Simulation summary

According to DFT-r2SCAN, Sc$_2$Fe$_3$Si (10$\bar{1}$0) (P6$_3$/mmc, No. 194) (slab thickness = 4.2 Å) has a vacuum work function of 3.30 eV.
At the r2SCAN+rVV10 level, Lu$_2$Si$_2$O$_7$ (010) (P2$_1$/c, No. 14) (slab thickness = 5.3 Å) shows a surface energy γ of 1.45 J/m².
At the DFT-r2SCAN level, a Cl atom occupying a Te lattice site (next to 1 Pt and 2 V) in a sheet of PtV$_2$Te$_6$ (substitution level 1/18) shows a DOS within ~0.4 eV of E$_F$ of 0.409 states/eV per atom, a spin polarisation near the Fermi level of 46.25 %, a net spin magnetization integrated over the cell of 8.804 μB and a largest single-site spin moment (m$_{max}$) of 1.937 μB.
According to DFT-PBEsol, a neutral In vacancy (site 5 of 6) in In6PAs4Sb (P3m1) (36-atom cell) (remark: doubtful: the moment doesn't fit the electron count, so bands are partly filled on this k-mesh) has a net spin magnetization integrated over the cell of 0.554 μB and a largest single-site spin moment (m$_{max}$) of 0.088 μB.
According to PBEsol+DMFT, Pd$_3$Te$_2$ (010) (Ibam, No. 72) (slab thickness = 10.9 Å) has a maximum long-time d-shell magnetic moment in the paramagnetic phase of 0.035 μB, a maximum instantaneous local moment of a d shell of 0.752 μB and a m*/m$_{band}$ of 1.044.
According to DFT-HSE06, LaRu$_2$SiAs (I4mm, No. 107) has a computed E$_g$ of 0.00 eV.
At the DFT-r2SCAN level, Al substituting for Si in a sheet of SiTe2 (1 in 8) shows a vacuum work function of 5.37 eV.
According to DFT-PBEsol, the (100) surface of Sc2Ru3Al (Cmmm) (4.3 Å film) has a surface energy γ of 2.18 J/m².
At the r2SCAN-L level, Na$_2$PdH$_6$ (111) (Fm$\bar{3}$m, No. 225) (slab thickness = 16.7 Å) (remark: doubtful: it includes the strain energy of another functional's geometry) shows a surface energy γ of 0.21 J/m².
At the HSEsol level, a thin (010)-oriented layer of TlF (approximately 9 Å thick, with In on the outermost Tl sites) shows an EA of 3.05 eV.
At the DFT-PBEsol level, FeCo$_5$Pd$_2$ (11$\bar{2}$0) (P3m1, No. 156) (slab thickness = 6.4 Å) shows a computed E$_g$ of 0.00 eV.
At the DFT-HSE06 level, W substituting for Mo (site 1 of 3) in Mo2STe3 (P-6m2) (1 in 12) shows a computed HOMO-LUMO energy gap ΔE$_{HL}$ of 0.030 eV.
According to DFT-PBEsol, IrAsTe (001) (P2$_1$3, No. 198) (slab thickness = 9.2 Å) (remark: doubtful: the gap is so narrow that the bands may be crossed or inverted) has a computed minimum direct energy gap of 0.313 eV.
At the DFT-PBEsol level, Fe$_2$Co$_8$Ni$_5$Pd (Cm, No. 8) shows a total magnetic moment per atom of 1.34 Bohr magnetons per atom.
According to DFT-HSE06, Rb$_2$AgCl$_7$ (010) (C2/m, No. 12) (slab thickness = 10.3 Å) has an EA of 6.01 eV.
At the DFT (LDA) level, WAlO$_4$ (110) (C2/m, No. 12) (slab thickness = 14.5 Å) shows an EA of 4.97 eV.
According to rev-vdW-DF2, ordered Sn$_{0.5}$Si$_3$Ge$_{2.5}$C (P1, No. 1) has a DOS within ~0.4 eV of E$_F$ of 0.093 states/eV per atom.
According to optPBE-vdW, Sr$_4$Cu$_2$Al$_3$ (010) (C2/m, No. 12) (slab thickness = 8.0 Å) (remark: doubtful: it includes the strain energy of another functional's geometry) has a surface energy γ of 0.77 J/m².
At the DFT-r2SCAN level, Rh5Al (Cmmm) shows a computed E$_g$ of 0.00 eV.
According to optB88-vdW, PdPtAs$_4$ (001) (P2$_1$/c, No. 14) (slab thickness = 6.0 Å) has a computed minimum direct energy gap of 0.378 eV.
According to r2SCAN+SOC, a neutral Hf self-interstitial in Hf$_5$Pt$_3$ (P6$_3$/mcm, No. 193) (Hf-rich environment, 32 atoms per supercell) (remark: doubtful: it includes the strain energy of another functional's geometry) has an E$_f$ of 3.39 eV.
According to SevenNet-l3i5 (machine-learned potential), LaRhPdSi$_2$ (I$\bar{4}$m2, No. 119) has a bulk modulus B$_0$ of 124 GPa.
According to PBEsol+DMFT, CoPtNi$_2$Al$_4$ (P4mm, No. 99) has a maximum long-time d-shell magnetic moment in the paramagnetic phase of 0.286 μB, a maximum instantaneous local moment of a d shell of 1.318 μB and a m*/m$_{band}$ of 1.336.
At the HSE03 level, Fe$_7$Co$_2$ (10$\bar{1}$0) (P$\bar{3}$m1, No. 164) (slab thickness = 10.3 Å) shows a vacuum work function of 4.24 eV.
According to DFT-HSE06, a Cd atom occupying a Ca lattice site in CaHfNi$_2$ (P4/mmm, No. 123) (x_Cd = 25%) has a DOS within ~0.4 eV of E$_F$ of 0.422 states/eV per atom.
According to MS-B86bl, Ca$_3$Zn$_2$As$_4$ (010) (C2/m, No. 12) (slab thickness = 8.2 Å) (remark: doubtful: it includes the strain energy of another functional's geometry) has a surface energy γ of 0.77 J/m².
At the DFT-PBEsol level, NiCd$_3$ (Pm$\bar{3}$m, No. 221) shows a computed E$_g$ of 0.00 eV.
According to PET-OMat-S+D3(BJ) (machine-learned potential), ordered RbPt$_2$Se$_{0.5}$S$_{2.5}$ (Cm, No. 8) has a volume of 24.0 Å3/atom.
At the DFT-HSE06 level, a neutral Ga-site vacancy in ordered Ga$_{0.125}$Al$_{0.875}$N (Amm2, No. 38) (calculated in a cell of 64 atoms) (remark: doubtful: the run may have ended in a false, metastable or unconverged electronic or spin state) shows a computed widest DOS gap near the Fermi level E$_F$ of 4.038 eV.
At the HSE06+D3(BJ) level, a Br atom occupying a Te lattice site in ordered MoS$_{1.5}$Te$_{0.5}$ (P$\bar{3}$m1, No. 164) (substitution level 1/6) (remark: doubtful: it includes the strain energy of another functional's geometry) shows a substitution energy of 0.51 eV.
At the DFT-HSE06 level, AuSnBi (110) (F$\bar{4}$3m, No. 216) (slab thickness = 7.2 Å) shows a computed E$_g$ of 0.00 eV.
According to LDA (VWN), a Pd atom occupying a Pt lattice site (next to 3 Ge, 5 Pt and 2 Si) in ordered Pt$_3$Ge$_{1.5}$Si$_{0.5}$ (C2/m, No. 12) (substitution level 1/18) has a DOS within ~0.4 eV of E$_F$ of 0.360 states/eV per atom.